| crystal | space group | case | method | remark | log10 of the chlorine solubility (atoms per host atom) at 100 °C | log10 of the chlorine solubility (atoms per host atom) at 400 °C | log10 of the chlorine solubility (atoms per host atom) at 800 °C |
|---|---|---|---|---|---|---|---|
| palladium silicide (Pd2Si) | P-62m, #189 | chlorine at an interstitial site (Cl(i)), p(Cl2) = 1 bar, compound formation neglected | r²SCAN+rVV10 on rescaled r²SCAN geometries | not checked against measurements | -33.4 | -20.6 | -14.6 |